Simulation summary

At the r²SCAN+rVV10 level, an NbOI2-type monolayer of NbOI2 (at +4% strain along the metal-oxygen chain axis with the other axis held, uniform polarization reversal at fixed lattice, s is the path length over all atoms) (remark: not checked against measurements) shows a metal off-centring along the M–O chain axis at s = 0.08 Å of 0.24 Å, a metal off-centring along the M–O chain axis at s = 0.17 Å of 0.18 Å, a metal off-centring along the M–O chain axis at s = 0.26 Å of 0.12 Å, a metal off-centring along the M–O chain axis at s = 0.4 Å of 0.03 Å and a metal off-centring along the M–O chain axis at s = 0.51 Å of 0.00 Å.